Li2ZnSi2O6 [P2] by MACE-MPA-0 (machine-learned potential) → elastic Debye temperature 538.4 K
Co3Ni5Ge5Si3 [Pm] by SevenNet-0 (machine-learned potential) → elastic Debye temperature 322.8 K
cubic CaZnMn4Se8 [F-43m] by MACE-MPA-0 (machine-learned potential) (remark: not the ground state) → elastic Debye temperature 168.9 K
rhombohedral AlInGa2O6 [R3] by MACE-MPA-0 (machine-learned potential) → elastic Debye temperature 571.5 K
Al2In2PAs2Sb [Cmmm] by PET-OMat-S (machine-learned potential) → elastic Debye temperature 228.4 K
cubic Cs2NbSbO6 [Fm-3m] by MACE-MPA-0 (machine-learned potential) → elastic Debye temperature 509.9 K
hexagonal Hf3Rh3Si2Ge [P-6] by MACE-MPA-0 (machine-learned potential) → elastic Debye temperature 359.9 K
tetragonal Si3Ge [P-4m2] by PET-OMAD-S (machine-learned potential) → elastic Debye temperature 470.8 K
rhombohedral InScGa2O6 [R3] by PBEsol → elastic Debye temperature 544.8 K
cubic Hf4C3N [Pm-3m] by PET-OMAD-S (machine-learned potential) → elastic Debye temperature 518.8 K
monoclinic GaAl3Sb4 [Pm] by PBEsol → elastic Debye temperature 270.7 K
Li2TaNbO6 [R3] by r2SCAN → elastic Debye temperature 545.5 K
BaSrTiPbO6 [Pmm2] by SevenNet-0 (machine-learned potential) → elastic Debye temperature 379.9 K
Ba2SrCaTi4O12 [I4/mmm] by MACE-MPA-0 (machine-learned potential) → elastic Debye temperature 619.8 K
monoclinic La2Au6SnSiAl2 [C2/m] by PET-OMAD-S (machine-learned potential) → elastic Debye temperature 211.5 K
cubic TaNb [Pm-3m] by PET-OMAD-S (machine-learned potential) → elastic Debye temperature 162.6 K; vs experiment: Nb0.5Ta0.5 (alloy, Im-3m): Debye temperature = 261 K
Y2ScAlO6 [P-6m2] by PBEsol → elastic Debye temperature 586.5 K
tetragonal HfTiN2 [P4/mmm] by LDA → elastic Debye temperature 652.8 K
rhombohedral La4HfZr2O12 [R-3] by MACE-MPA-0 (machine-learned potential) → elastic Debye temperature 432.4 K
tetragonal Cs2PtClF5 [I4mm] by PET-MAD-S 1.6 (machine-learned potential) → elastic Debye temperature 149.5 K
rhombohedral V6BiSb3 [R3m] by PET-MAD-S 1.6 (machine-learned potential) → elastic Debye temperature 278.8 K
monoclinic Cd6S4TeSe [Cm] by PET-MAD-S 1.6 (machine-learned potential) → elastic Debye temperature 257.0 K
rhombohedral Ge4Te3Se [R3m] by PET-OMAD-S (machine-learned potential) → elastic Debye temperature 227.8 K
orthorhombic In2GaSb3 [Imm2] by PBE (remark: doubtful) → elastic Debye temperature 200.7 K
rhombohedral AlIn2GaO6 [R3] by PBEsol → elastic Debye temperature 547.6 K
cubic Si3Ge5 [P-43m] by PBE → elastic Debye temperature 415.8 K
CuAu-ordered InGaP2 [P-4m2] by GFN1-xTB (tight binding) → elastic Debye temperature 318.8 K
tetragonal Li2Ga2SiGe [P-4m2] by PBEsol → elastic Debye temperature 408.5 K
cubic Al3Cu [Pm-3m] by PET-OMat-S (machine-learned potential) → elastic Debye temperature 353.5 K
BaSr3Sn4O12 [Im-3m] by rigid-ion Morse (force field) → elastic Debye temperature 518.0 K
monoclinic Na2LiBi3S6 [C2/m] by PBE → elastic Debye temperature 244.8 K
monoclinic Sn2GeSiO8 [P2/m] by rigid-ion Morse (force field) → elastic Debye temperature 693.3 K